First-principles data

Crystal & System & Method & Remark & Isotropic hyperfine parameter a(⁹³Nb) [MHz] \\
\hline
m-HfO₂ & complex of a Sr atom occupying a Hf lattice site and a Nb atom occupying a Hf lattice site, charge -2, spin 1/2, about C1 symmetry, nucleus: Nb with 7 O at 1.93 to 2.32 Å, part of the defect and with the most spin & DD-PBE0 on HSE06 geometries & transition-metal guests' couplings missed their lab check; much of the isotropic part may be the PAW potential's error; the PAW potential put a test molecule's isotropic part far off; the orbital term is left out, and may be large & -253 \\